Simulation summary

Compound & Symmetry & System & Method & Computed band gap [eV] \\
\hline
Ag$_2$CaSnS$_4$ & I$\bar{4}$2m & - & PBEsol & 0.9 \\
Al4NP2As & P-4m2 & on the lattice of Ga4NP2As & r2SCAN & 1.3 \\